Simulation summary

With r²SCAN, we obtain for tetragonal ScMg2Ni (space group I4/mmm, No. 139) an unscreened plasma frequency ωp from the r²SCAN functional of 4.87 eV, an electrical resistivity of a square nanowire 8 nm wide at room temperature (r2SCAN) of 27.9 micro-ohm cm, a resistivity due to phonon scattering at 77 K, calculated with Ziman's formula of 3.23 micro-ohm cm, a Drude relaxation time at room temperature (r2SCAN) of 11.4 fs, a r2SCAN phonon-limited TCR at room temperature of 0.356 % per K and a maximum-to-minimum directional resistivity ratio from the r²SCAN functional of 1.31.
Calculations on orthorhombic ZrTaSi (space group Pnma, No. 62) with r²SCAN yield an unscreened plasma frequency ωp from the r²SCAN functional of 3.25 eV, an electrical resistivity of a square nanowire 8 nm wide at room temperature (r2SCAN) of 35.3 micro-ohm cm, a Ziman resistivity ρe-ph at T = 77 K (r²SCAN) of 4.00 micro-ohm cm, a Drude relaxation time at room temperature (r2SCAN) of 14.6 fs, a r2SCAN phonon-limited TCR at room temperature of 0.383 % per K and a ρ_max/ρ_min over crystal directions of 2.47.